Simulation summary

Calculations on YNi2In3 (P6/mmm) with r2SCAN meta-GGA yield a N_4d(EF) of Y in states/(eV·Y atom) of 0.74, a N_3d(EF) of Ni in states/(eV·Ni atom) of 0.59, a N_5s(EF) of In in states/(eV·In atom) of 0.025 and a N_5p(EF) of In in states/(eV·In atom) of 0.31.

With r2SCAN meta-GGA, we obtain for hexagonal BaCuGe (P-6m2) a N_5d(EF) of Ba in states/(eV·Ba atom) of 0.47, a N_3d(EF) of Cu in states/(eV·Cu atom) of 0.25, a N_4s(EF) of Ge in states/(eV·Ge atom) of 0.021 and a N_4p(EF) of Ge in states/(eV·Ge atom) of 1.22.

With r2SCAN meta-GGA, we obtain for monoclinic Sr3In4Ge2 (C2/m) a N_4d(EF) of Sr in states/(eV·Sr atom) of 0.17, a N_5s(EF) of In in states/(eV·In atom) of 0.042, a N_5p(EF) of In in states/(eV·In atom) of 0.15, a N_4s(EF) of Ge in states/(eV·Ge atom) of 0.058 and a N_4p(EF) of Ge in states/(eV·Ge atom) of 0.12.

With r2SCAN meta-GGA, we obtain for Ca3Ni4As4 (Pmmm) a N_3d(EF) of Ca in states/(eV·Ca atom) of 0.20, a N_3d(EF) of Ni in states/(eV·Ni atom) of 0.79, a N_4s(EF) of As in states/(eV·As atom) of 0.017 and a N_4p(EF) of As in states/(eV·As atom) of 0.32.

Calculations on tetragonal HfMnRh4Zn2 (P4/mmm) with r2SCAN meta-GGA yield a N_5d(EF) of Hf in states/(eV·Hf atom) of 0.23, a N_3d(EF) of Mn in states/(eV·Mn atom) of 0.36, a N_4d(EF) of Rh in states/(eV·Rh atom) of 0.61 and a N_3d(EF) of Zn in states/(eV·Zn atom) of 0.008.

With r2SCAN meta-GGA, we obtain for Nb2Rh4Zn3 (C2/m) a N_4d(EF) of Nb in states/(eV·Nb atom) of 0.59, a N_4d(EF) of Rh in states/(eV·Rh atom) of 0.38 and a N_3d(EF) of Zn in states/(eV·Zn atom) of 0.010.

Calculations on CaIrZnGe2 (I-4m2) with r2SCAN meta-GGA yield a N_3d(EF) of Ca in states/(eV·Ca atom) of 0.39, a N_5d(EF) of Ir in states/(eV·Ir atom) of 0.92, a N_3d(EF) of Zn in states/(eV·Zn atom) of 0.025, a N_4s(EF) of Ge in states/(eV·Ge atom) of 0.042 and a N_4p(EF) of Ge in states/(eV·Ge atom) of 0.39.

With r2SCAN meta-GGA, we obtain for tetragonal Sc2V2Ge2N (I4/mmm) a N_3d(EF) of Sc in states/(eV·Sc atom) of 0.64, a N_3d(EF) of V in states/(eV·V atom) of 0.84, a N_4s(EF) of Ge in states/(eV·Ge atom) of 0.006, a N_4p(EF) of Ge in states/(eV·Ge atom) of 0.23 and a N_2p(EF) of N in states/(eV·N atom) of 0.18.

Calculations on HfPt2Zn2 (Fddd) with r2SCAN meta-GGA yield a N_5d(EF) of Hf in states/(eV·Hf atom) of 0.23, a N_5d(EF) of Pt in states/(eV·Pt atom) of 0.074 and a N_3d(EF) of Zn in states/(eV·Zn atom) of 0.004.

Calculations on IrO2 (Pa-3) with r2SCAN meta-GGA yield a N_5d(EF) of Ir in states/(eV·Ir atom) of 0.80 and a N_2p(EF) of O in states/(eV·O atom) of 0.30.

With r2SCAN meta-GGA, we obtain for Nb3Mo4 (R-3) a N_4d(EF) of Nb in states/(eV·Nb atom) of 0.36 and a N_4d(EF) of Mo in states/(eV·Mo atom) of 0.50.

With r2SCAN meta-GGA, we obtain for orthorhombic LaCu2Al3 (Cmcm) a N_5d(EF) of La in states/(eV·La atom) of 0.84, a N_4f(EF) of La in states/(eV·La atom) of 0.090, a N_3d(EF) of Cu in states/(eV·Cu atom) of 0.073 and a N_3p(EF) of Al in states/(eV·Al atom) of 0.18.

With r2SCAN meta-GGA, we obtain for tetragonal CaAg2Au2 (I4/mmm) a N_3d(EF) of Ca in states/(eV·Ca atom) of 0.32, a N_4d(EF) of Ag in states/(eV·Ag atom) of 0.049 and a N_5d(EF) of Au in states/(eV·Au atom) of 0.057.

With r2SCAN meta-GGA, we obtain for orthorhombic ScMgGaAl (Pmmm) a N_3d(EF) of Sc in states/(eV·Sc atom) of 0.56, a N_4s(EF) of Ga in states/(eV·Ga atom) of 0.015, a N_4p(EF) of Ga in states/(eV·Ga atom) of 0.19 and a N_3p(EF) of Al in states/(eV·Al atom) of 0.20.

Calculations on monoclinic Hf4Rh2In5 (P2/m) with r2SCAN meta-GGA yield a N_5d(EF) of Hf in states/(eV·Hf atom) of 0.54, a N_4d(EF) of Rh in states/(eV·Rh atom) of 0.33, a N_5s(EF) of In in states/(eV·In atom) of 0.025 and a N_5p(EF) of In in states/(eV·In atom) of 0.19.

With r2SCAN meta-GGA, we obtain for Sc5TiCu6 (Immm) a N_3d(EF) of Sc in states/(eV·Sc atom) of 0.72, a N_3d(EF) of Ti in states/(eV·Ti atom) of 1.37 and a N_3d(EF) of Cu in states/(eV·Cu atom) of 0.10.

Calculations on GaAlBi2 (R3m) with r²SCAN+rVV10 yield a N_4s(EF) of Ga in states/(eV·Ga atom) of 0.00, a N_4p(EF) of Ga in states/(eV·Ga atom) of 0.003, a N_3p(EF) of Al in states/(eV·Al atom) of 0.002, a N_6s(EF) of Bi in states/(eV·Bi atom) of 0.00 and a N_6p(EF) of Bi in states/(eV·Bi atom) of 0.011.

Calculations on hexagonal VMoGaC (P6_3mc) with r2SCAN meta-GGA yield a N_3d(EF) of V in states/(eV·V atom) of 0.91, a N_4d(EF) of Mo in states/(eV·Mo atom) of 0.62, a N_4s(EF) of Ga in states/(eV·Ga atom) of 0.020, a N_4p(EF) of Ga in states/(eV·Ga atom) of 0.097 and a N_2p(EF) of C in states/(eV·C atom) of 0.046.

With r2SCAN meta-GGA, we obtain for monoclinic CaY3Pt4 (Pm) a N_3d(EF) of Ca in states/(eV·Ca atom) of 0.30, a N_4d(EF) of Y in states/(eV·Y atom) of 0.68 and a N_5d(EF) of Pt in states/(eV·Pt atom) of 0.12.

Calculations on orthorhombic Y3RhSe2 (Immm) with r2SCAN meta-GGA yield a N_4d(EF) of Y in states/(eV·Y atom) of 0.73, a N_4d(EF) of Rh in states/(eV·Rh atom) of 0.13 and a N_4p(EF) of Se in states/(eV·Se atom) of 0.074.

With r2SCAN meta-GGA, we obtain for monoclinic AgAsSe (P2_1) a N_4d(EF) of Ag in states/(eV·Ag atom) of 0.002, a N_4s(EF) of As in states/(eV·As atom) of 0.003, a N_4p(EF) of As in states/(eV·As atom) of 0.027 and a N_4p(EF) of Se in states/(eV·Se atom) of 0.014.

With r2SCAN meta-GGA, we obtain for cubic YNiCuSn (F-43m) a N_4d(EF) of Y in states/(eV·Y atom) of 0.52, a N_3d(EF) of Ni in states/(eV·Ni atom) of 0.53, a N_3d(EF) of Cu in states/(eV·Cu atom) of 0.098, a N_5s(EF) of Sn in states/(eV·Sn atom) of 0.015 and a N_5p(EF) of Sn in states/(eV·Sn atom) of 0.25.

Calculations on trigonal La2Pt4GaAl (P-3m1) with r2SCAN meta-GGA yield a N_5d(EF) of La in states/(eV·La atom) of 0.49, a N_4f(EF) of La in states/(eV·La atom) of 0.078, a N_5d(EF) of Pt in states/(eV·Pt atom) of 0.15, a N_4s(EF) of Ga in states/(eV·Ga atom) of 0.055, a N_4p(EF) of Ga in states/(eV·Ga atom) of 0.51 and a N_3p(EF) of Al in states/(eV·Al atom) of 0.54.

Calculations on monoclinic PtSnBi3 (C2/m) with r²SCAN+rVV10 yield a N_5d(EF) of Pt in states/(eV·Pt atom) of 0.13, a N_5s(EF) of Sn in states/(eV·Sn atom) of 0.041, a N_5p(EF) of Sn in states/(eV·Sn atom) of 0.30, a N_6s(EF) of Bi in states/(eV·Bi atom) of 0.023 and a N_6p(EF) of Bi in states/(eV·Bi atom) of 0.28.